DFT results

1. Mg3SeS2 (Immm, #71), (001) face: r2SCAN+rVV10 surface energy γ 0.6 J m-2
2. Li2CdSiTe4 (C2/m), (22-1) surface: r2SCAN+rVV10 (remark: perhaps lowered by a distortion) surface energy γ 0.3 J m-2
3. Zn2PtTa5 (P-4m2, #115), (211) face: r²SCAN surface energy γ 2.3 J m-2
4. Al3CuPN5 (C222_1, #20), (511) face: r2SCAN+rVV10 (remark: may be polar) surface energy γ 2.8 J m-2
5. WErHoB6 (P6mm, #183), (0001) face: r2SCAN+rVV10 surface energy γ 3.2 J m-2
6. PtRuTiMg (F-43m, #216), (110) face: r²SCAN surface energy γ 2.2 J m-2
7. W17Ti15 (Fm-3m, #225), (111) face: r²SCAN surface energy γ 2.6 J m-2
8. C15 Laves phase Ir2Ce, (110) face: r²SCAN surface energy γ 1.8 J m-2
9. Ga16CdY7 (Amm2, #38), (111) face: r²SCAN surface energy γ 1.0 J m-2
10. TcBaO3 (Pm-3m, #221), (310) face: r²SCAN surface energy γ 1.5 J m-2
11. OsRe16MoAs42 (Cm, #8), (001) face: r2SCAN+rVV10 surface energy γ 1.2 J m-2
12. Ir3Al3Bi4La2O18 (P-3, #147), (01-12) face: r²SCAN surface energy γ 1.2 J m-2
13. Rh2Ba3O9 (P6_3/mmc, #194), (0001) face: r²SCAN surface energy γ 0.3 J m-2
14. Al3OsLu2 (R-3m, #166), (01-12) face: r²SCAN surface energy γ 1.7 J m-2
15. PtMg5Ca18O24 (P-1, #2), (001) face: r²SCAN surface energy γ 1.2 J m-2
16. Mo3MgN4 (P6_3mc, #186), (11-22) face: GGA-PBEsol surface energy γ 2.3 J m-2
17. Cs2CuPdI5 (P4/mmm), (001) surface: r²SCAN (remark: perhaps lowered by a distortion) surface energy γ 0.1 J m-2
18. AlGaBeO4 (Imma, #74), (211) face: r²SCAN surface energy γ 1.7 J m-2
19. FeCu2Al2 (I4/mmm), (105) surface: r²SCAN surface energy γ 1.8 J m-2
20. SnGa2CdN4 (I-4, #82), (100) face: r²SCAN surface energy γ 1.8 J m-2
21. ZrGeSi (I4_1/amd, #141), (114) face: r²SCAN surface energy γ 1.4 J m-2
22. InBa2Sb2F (P2_12_12_1, #19), (001) face: r2SCAN+rVV10 surface energy γ 0.7 J m-2
23. Bi3SbTeSe3S4 (Cm, #8), (310) face: r2SCAN+rVV10 surface energy γ 0.4 J m-2
24. Pt2Fe3La (P6/mmm, #191), (10-11) face: r²SCAN surface energy γ 1.6 J m-2